Computed values

According to HSE06-D3(BJ)//r2SCAN+rVV10, the reaction AsH3(g) → AsH2* + H* (dissociative adsorption; AsH2 goes to the In atom and H to the As atom) at a threefold atom at the trench's edge and the dimer atom that it bears (bare In and bare As) on clean InAs(001)-β2(2×4) (2.96 nm² cell) (remark: not checked against measurements) has an adsorption energy before reaction (negative if bound) of -0.75 eV and a reaction energy relative to the separated reactants of -1.05 eV.

According to optB88-vdW//rev-vdW-DF2, the reaction Al(N(CH3)2)2(Cp)* → Al(N(CH3)2)(Cp)* + N(CH3)2* on Al-terminated Ni2Al3(10-11) (remark: the same calculation in rev-vdW-DF2 missed its lab check; an adsorbate's ring lies on the surface, and has nearly left its metal) has an activation energy from the adsorbed reactant of 0.95 eV.